At the rev-vdW-DF2 level, PtCl2(CO)2 adsorbed on Si-terminated PtSi(011) (axes b < a < c) with 5.7 Cl per nm² adsorbed beforehand (simulation cell of 1.58 nm² in the surface plane) shows a Pt–C bond length in the adsorbate of 1.89 Å, a C–O bond length in the adsorbate of 1.14 Å and a Pt–Cl bond length in the adsorbate of 2.30 Å.